Simulation summary

K2U7O22 (space group Pbam) was studied in r2SCAN + SOC, where its SOC-induced valence-band spin splitting equals 0.00 meV, its linear-in-k valence-band spin-splitting parameter equals 0.00 eV Å, its conduction-band spin splitting equals 0.00 meV and its SOC-induced spin-splitting parameter α (conduction band) equals 0.00 eV Å.